DFT results

crystal; space group; case; functional; remark; result
Al2O3 on (0001) 4H-SiC; -; "Al atom (bonded to 6 O at 1.74 to 2.07 Å; 5.8 Å into the amorphous Al2O3 from the interface at the C face (000-1) of 4H-SiC) in a stack"; r²SCAN ΔSCF on HSE06 geometries; "atoms' shifts narrowly missed their lab check; one small model of the interface; the frozen core made Al's shifts 12% off in test molecules"; core-level Al 2p binding-energy shift (relative to the mean line inside the amorphous Al2O3) -0.42 eV
coherent epitaxial film of In0.5Al0.5As on the (001) surface of In0.5Ga0.5As; -; "Al atom (bonded to 4 As at 2.48 Å; 6.6 Å into the In0.5Al0.5As from the interface) in a stack"; HSE06 ΔSCF; "atoms' shifts narrowly missed their lab check; one small model of the interface; the alloy is an ordered stand-in; the frozen core made Al's shifts 12% off in test molecules"; core-level Al 2p binding-energy shift (relative to the mean line inside the In0.5Al0.5As) 0.00 eV
amorphous ZrO2 on amorphous Al2O3; -; "Al atom (bonded to 5 O at 1.83 to 1.95 Å; 4.4 Å from the defect's centre; 1.0 Å into the amorphous Al2O3 from the interface) at interstitial H (charge +1; 2.2 Å into the amorphous Al2O3 from the interface) in a stack"; r²SCAN ΔSCF on HSE06 geometries; "atoms' shifts narrowly missed their lab check; one small model of the interface; includes a wider rearrangement of the stack; the frozen core made Al's shifts 12% off in test molecules"; core-level Al 2p binding-energy shift (relative to the mean line inside the amorphous Al2O3 without the defect) 0.39 eV
2H-AlN; -; defect pair of a vacant nitrogen site and a vacant aluminum site, charge 0, atom: Al with 3 N at 1.80 to 1.82 Å, 2.3 Å from the defect; PBEsol ΔSCF on r²SCAN geometries; "such values missed their lab check, which had only other elements; less sure, as charge may have moved towards the hole"; core-level Al 2p binding-energy shift (relative to the perfect crystal) 0.95 eV
4H-SiC; -; defect pair of a vacant carbon site and an aluminum-on-silicon substitution, 4H polytype, charge +1, on the C site with 4 Si at 1.89 Å and the Si site with 4 C at 1.88 to 1.89 Å, atom: Al with 3 C at 1.93 Å, part of the defect; HSE06 ΔSCF on r²SCAN geometries; such values missed their lab check, which had only other elements; core-level Al 2p binding-energy shift (relative to Al on Si's site at charge -1) 1.63 eV
Al2O3 film on the Al0.25Ga0.75N(0001) substrate; -; "Al atom (bonded to 3 N at 1.88 to 1.91 Å; 1.9 Å from the defect's centre; 6.0 Å into the Al0.25Ga0.75N from the interface at the Ga face (0001) of Al0.25Ga0.75N) at an N vacancy (charge 0; spin moment 1 μB; 6.1 Å into the Al0.25Ga0.75N from the interface at the N face (000-1) of Al0.25Ga0.75N) in a stack"; HSE06 ΔSCF; "atoms' shifts narrowly missed their lab check; one small model of the interface; the glass has partly ordered; the mean of any spin-split line; includes a move of the unpaired electrons, which photoemission may not show; the frozen core made Al's shifts 12% off in test molecules"; core-level Al 2p binding-energy shift (relative to the mean line inside the Al0.25Ga0.75N without the defect) 0.15 eV
monolayer WSe2 capped with amorphous Al2O3; -; "Al atom (bonded to 4 O at 1.74 to 1.82 Å; 2.2 Å into the amorphous Al2O3 from the interface) in a stack"; PBEsol ΔSCF on HSE06+D3(BJ) geometries; "atoms' shifts narrowly missed their lab check; one small model of the interface; the frozen core made Al's shifts 12% off in test molecules"; "core-level Al 2p binding-energy shift (relative to the mean line inside the amorphous Al2O3) -0.08 eV; initial-state part of the Al 2p shift (relative to the mean line inside the amorphous Al2O3) -0.09 eV; final-state (screening) part of the Al 2p shift (relative to the mean line inside the amorphous Al2O3) 0.01 eV"
non-crystalline HfO2 layer over a non-crystalline Al2O3 underlayer; -; "Al atom (bonded to 5 O at 1.82 to 1.97 Å; 1.6 Å from the defect's centre; 0.1 Å into the amorphous HfO2 from the interface) at an O vacancy (charge +1; spin moment 1 μB; 1.7 Å into the amorphous HfO2 from the interface) in a stack"; PBEsol ΔSCF on HSE06 geometries; "atoms' shifts narrowly missed their lab check; one small model of the interface; the mean of any spin-split line; includes a wider rearrangement of the stack; the carrier is trapped on other atoms nearby; the frozen core made Al's shifts 12% off in test molecules; the band offset between the layers probably has the wrong sign"; core-level Al 2p binding-energy shift (relative to the mean line inside the amorphous Al2O3 without the defect) 0.40 eV
amorphous Al2O3 sandwiched between TiN(001) electrodes; -; "Al atom (bonded to 5 O at 1.94 to 2.08 Å and 1 N at 2.04 Å; 2.3 Å into the amorphous Al2O3 from the electrode's outer plane) in a stack"; LAK ΔSCF on r²SCAN geometries; "atoms' shifts narrowly missed their lab check; one small model of the interface; the stack has a lower, rebuilt form; the shift's zero is unsure by a few tenths of an eV; the frozen core made Al's shifts 12% off in test molecules"; core-level Al 2p binding-energy shift (relative to the mean line 3 to 5.5 Å from the metal in the amorphous Al2O3) 0.06 eV
W(110)–amorphous Al2O3–W(110) junction with O added at an areal density of 6.2 nm⁻²; -; "Al atom (bonded to 4 O at 1.75 to 1.78 Å; 3.0 Å into the amorphous Al2O3 from the electrode's outer plane) in a stack"; r²SCAN ΔSCF; "atoms' shifts narrowly missed their lab check; one small model of the interface; the stack has a lower, rebuilt form; the shift's zero is unsure by a few tenths of an eV; the frozen core made Al's shifts 12% off in test molecules"; core-level Al 2p binding-energy shift (relative to the mean line 3 to 5.5 Å from the metal in the amorphous Al2O3) -0.05 eV
Al2O3/Ge(001) interface; -; "Al atom (bonded to 4 O at 1.74 to 1.79 Å; 4.9 Å into the amorphous Al2O3 from the interface) in a stack"; HSE06 ΔSCF; "atoms' shifts narrowly missed their lab check; one small model of the interface; the frozen core made Al's shifts 12% off in test molecules"; core-level Al 2p binding-energy shift (relative to the mean line inside the amorphous Al2O3) -0.02 eV
corundum (Al2O3); -; molybdenum-on-aluminum substitution, charge +3, atom: Al with 6 O at 1.79 to 2.10 Å, 2.8 Å from the defect; HSE06 ΔSCF on r²SCAN geometries; such values missed their lab check, which had only other elements; core-level Al 2p binding-energy shift (relative to the perfect crystal) 1.52 eV
InGaZnO4; No. 10; defect pair of antisite zinc on the gallium sublattice and an aluminum-on-gallium substitution, Ga and Zn ordered in rows, charge -1, atom: Al with 5 O at 1.78 to 1.95 Å, part of the defect; PBEsol ΔSCF on r²SCAN geometries; such values missed their lab check, which had only other elements; core-level Al 2p binding-energy shift (relative to Al on Ga's site at charge 0) -0.55 eV
Al2O3/cation-terminated In0.5Ga0.5As(001); -; "Al atom (bonded to 4 O at 1.78 to 2.12 Å; 1.7 Å from the defect's centre; 2.0 Å into the amorphous Al2O3 from the interface) at an O vacancy (charge 0; 3.3 Å into the amorphous Al2O3 from the interface) in a stack"; HSE06 ΔSCF; "atoms' shifts narrowly missed their lab check; one small model of the interface; the alloy is an ordered stand-in; the frozen core made Al's shifts 12% off in test molecules"; core-level Al 2p binding-energy shift (relative to the mean line inside the amorphous Al2O3 without the defect) 0.09 eV
non-crystalline Al2O3 layer over a non-crystalline InGaZnO4 underlayer; -; "Al atom (bonded to 3 O at 1.74 to 1.80 Å and 1 N at 1.78 Å; bonded to the added N; 0.5 Å into the amorphous Al2O3 from the interface) at an O vacancy with added N (charge -1; 0.1 Å into the amorphous InGaZnO4 from the interface) in a stack"; HSE06 ΔSCF; "atoms' shifts narrowly missed their lab check; one small model of the interface; includes a wider rearrangement of the stack; the frozen core made Al's shifts 12% off in test molecules"; core-level Al 2p binding-energy shift (relative to the same atom without the defect) -0.73 eV
Ti3AlC(001)/m-HfO2(001)/Ti3AlC(001) stack; -; "Al atom (bonded to 8 Ti at 2.69 to 2.86 Å and 1 Hf at 3.00 Å; in the electrode's outer plane) in a stack"; r²SCAN ΔSCF; "atoms' shifts narrowly missed their lab check; one small model of the interface; the stack's own moments are left out; the frozen core made Al's shifts 12% off in test molecules"; core-level Al 2p binding-energy shift (relative to the mean line inside the electrode) -0.52 eV
amorphous Al2O3 layer on beta-Ga2O3(-201); -; "Al atom (bonded to 4 O at 1.77 to 1.85 Å; 3.9 Å into the amorphous Al2O3 from the interface) in a stack"; PBEsol ΔSCF on HSE06 geometries; "atoms' shifts narrowly missed their lab check; one small model of the interface; the glass has partly ordered; the frozen core made Al's shifts 12% off in test molecules"; "core-level Al 2p binding-energy shift (relative to the mean line inside the amorphous Al2O3) 0.24 eV; initial-state part of the Al 2p shift (relative to the mean line inside the amorphous Al2O3) 0.26 eV; final-state (screening) part of the Al 2p shift (relative to the mean line inside the amorphous Al2O3) -0.02 eV"
amorphous Al2O3 between Ru(0001) electrodes; -; "Al atom (bonded to 5 O at 1.80 to 1.91 Å; 3.9 Å into the amorphous Al2O3 from the electrode's outer plane) in a stack"; LAK ΔSCF on r²SCAN geometries; "atoms' shifts narrowly missed their lab check; one small model of the interface; the stack has a lower, rebuilt form; the shift's zero is unsure by a few tenths of an eV; the frozen core made Al's shifts 12% off in test molecules"; core-level Al 2p binding-energy shift (relative to the mean line 3 to 5.5 Å from the metal in the amorphous Al2O3) -0.30 eV
amorphous Al2O3 on amorphous SiO2; -; "Al atom (bonded to 4 O at 1.68 to 1.89 Å; 1.9 Å from the defect's centre; 0.9 Å into the amorphous Al2O3 from the interface) at an O vacancy (charge +2; 1.2 Å into the amorphous Al2O3 from the interface) in a stack"; PBEsol ΔSCF on HSE06 geometries; "atoms' shifts narrowly missed their lab check; one small model of the interface; includes a wider rearrangement of the stack; the frozen core made Al's shifts 12% off in test molecules"; "core-level Al 2p binding-energy shift (relative to the same atom without the defect) 1.87 eV; initial-state part of the Al 2p shift (relative to the same atom without the defect) 1.91 eV; final-state (screening) part of the Al 2p shift (relative to the same atom without the defect) -0.04 eV"
Al2O3 on Si(001); -; "Al atom (bonded to 4 O at 1.67 to 1.83 Å; 1.6 Å into the amorphous Al2O3 from the interface) in a stack"; PBEsol ΔSCF on HSE06 geometries; "atoms' shifts narrowly missed their lab check; one small model of the interface; the frozen core made Al's shifts 12% off in test molecules"; "core-level Al 2p binding-energy shift (relative to the mean line inside the amorphous Al2O3) -0.82 eV; initial-state part of the Al 2p shift (relative to the mean line inside the amorphous Al2O3) -0.62 eV; final-state (screening) part of the Al 2p shift (relative to the mean line inside the amorphous Al2O3) -0.20 eV"
monoclinic Ga2O3; -; defect pair of a vacant gallium site and an aluminum-on-gallium substitution, charge -3, on the Ga site with 4 O at 1.84 to 1.87 Å, atom: Al with 6 O at 1.87 to 1.95 Å, part of the defect; r²SCAN ΔSCF; such values missed their lab check, which had only other elements; "core-level Al 2p binding-energy shift (relative to Al on Ga's site at charge 0) -1.91 eV; initial-state part of the Al 2p shift (relative to Al on Ga's site at charge 0) -1.91 eV; final-state (screening) part of the Al 2p shift (relative to Al on Ga's site at charge 0) 0.00 eV"
Al2O3 on GaAs(001) (As-term.); -; "Al atom (bonded to 5 O at 1.86 to 1.94 Å and 1 As at 2.79 Å; 1.8 Å into the amorphous Al2O3 from the interface) in a stack"; r²SCAN ΔSCF on HSE06 geometries; "atoms' shifts narrowly missed their lab check; one small model of the interface; the frozen core made Al's shifts 12% off in test molecules"; core-level Al 2p binding-energy shift (relative to the mean line inside the amorphous Al2O3) -0.78 eV
Al2O3 on GaN(0001); -; "Al atom (bonded to 4 O at 1.69 to 1.84 Å; 2.3 Å from the defect's centre; 1.8 Å into the amorphous Al2O3 from the interface at the Ga face (0001) of GaN) at an O vacancy (charge +2; 0.8 Å into the amorphous Al2O3 from the interface at the Ga face (0001) of GaN) in a stack"; HSE06 ΔSCF; "atoms' shifts narrowly missed their lab check; one small model of the interface; the glass has partly ordered; includes a wider rearrangement of the stack; the frozen core made Al's shifts 12% off in test molecules"; core-level Al 2p binding-energy shift (relative to the mean line inside the amorphous Al2O3 without the defect) 0.32 eV
monolayer MoS2 capped with amorphous Al2O3; -; "Al atom (bonded to 1 F at 1.66 Å and 3 O at 1.74 to 1.81 Å; bonded to the added F; 1.9 Å into the amorphous Al2O3 from the interface) at an O dangling bond (backed by one Al) with F in place of the O (charge 0; 0.8 Å into the amorphous Al2O3 from the interface) in a stack"; HSE06 ΔSCF on HSE06+D3(BJ) geometries; "atoms' shifts narrowly missed their lab check; one small model of the interface; the frozen core made Al's shifts 12% off in test molecules"; core-level Al 2p binding-energy shift (relative to the mean line inside the amorphous Al2O3 without the defect) 0.88 eV
cubic AlAs; -; oxygen-on-arsenic substitution, charge +1, atom: Al with 1 O at 1.93 Å and 3 As at 2.45 to 2.52 Å, 1.9 Å from the defect; r²SCAN ΔSCF; such values missed their lab check, which had only other elements; "core-level Al 2p binding-energy shift (relative to the perfect crystal) 1.21 eV; initial-state part of the Al 2p shift (relative to the perfect crystal) 1.06 eV; final-state (screening) part of the Al 2p shift (relative to the perfect crystal) 0.15 eV"
Al2O3 on InAs(001) (In-term.); -; "Al atom (bonded to 5 O at 1.78 to 1.98 Å; 6.2 Å into the amorphous Al2O3 from the interface) in a stack"; HSE06 ΔSCF; "atoms' shifts narrowly missed their lab check; one small model of the interface; the frozen core made Al's shifts 12% off in test molecules"; core-level Al 2p binding-energy shift (relative to the mean line inside the amorphous Al2O3) -0.37 eV
non-crystalline Al2O3 layer over a non-crystalline In3GaZn2O8 underlayer; -; "Al atom (bonded to 5 O at 1.79 to 1.94 Å; 2.3 Å from the defect's centre; 5.5 Å into the amorphous Al2O3 from the interface) at an O vacancy (charge 0; 4.2 Å into the amorphous Al2O3 from the interface) in a stack"; r²SCAN ΔSCF on HSE06 geometries; "atoms' shifts narrowly missed their lab check; one small model of the interface; the frozen core made Al's shifts 12% off in test molecules"; core-level Al 2p binding-energy shift (relative to the mean line inside the amorphous Al2O3 without the defect) -0.02 eV
rutile GeO2; No. 136; defect pair of a hydrogen interstitial and an aluminum-on-germanium substitution, charge 0, atom: Al with 6 O at 1.82 to 1.99 Å, part of the defect; r²SCAN ΔSCF; such values missed their lab check, which had only other elements; "core-level Al 2p binding-energy shift (relative to Al on Ge's site at charge -1) 0.59 eV; initial-state part of the Al 2p shift (relative to Al on Ge's site at charge -1) 0.59 eV; final-state (screening) part of the Al 2p shift (relative to Al on Ge's site at charge -1) 0.00 eV"
quartz (SiO2); No. 154; defect pair of a hydrogen interstitial and an aluminum-on-silicon substitution, charge 0, atom: Al with 4 O at 1.69 to 1.89 Å, part of the defect; PBEsol ΔSCF on r²SCAN geometries; such values missed their lab check, which had only other elements; core-level Al 2p binding-energy shift (relative to Al on Si's site at charge -1) 1.70 eV
non-crystalline Al2O3 layer over a non-crystalline Si3N4 underlayer; -; "Al atom (bonded to 4 O at 1.72 to 1.82 Å; 5.3 Å into the amorphous Al2O3 from the interface) in a stack"; HSE06 ΔSCF; "atoms' shifts narrowly missed their lab check; one small model of the interface; the frozen core made Al's shifts 12% off in test molecules"; core-level Al 2p binding-energy shift (relative to the mean line inside the amorphous Al2O3) -0.26 eV
diamond cubic Si; Fd-3m; interstitial Al, charge +1, atom: Al with 10 Si at 2.48 to 2.77 Å, part of the defect; PBEsol ΔSCF on r²SCAN geometries; "such values missed their lab check, which had only other elements; one k-point can split like atoms by about 0.3 eV"; core-level Al 2p binding-energy shift (relative to Al on Si's site at charge -1) 1.89 eV
amorphous-Al2O3/SnO(001) stack; -; "Al atom (bonded to 4 O at 1.71 to 1.93 Å; 2.0 Å into the amorphous Al2O3 from the interface) in a stack"; HSE06 ΔSCF on HSE06+D3(BJ) geometries; "atoms' shifts narrowly missed their lab check; one small model of the interface; the frozen core made Al's shifts 12% off in test molecules"; core-level Al 2p binding-energy shift (relative to the mean line inside the amorphous Al2O3) -0.71 eV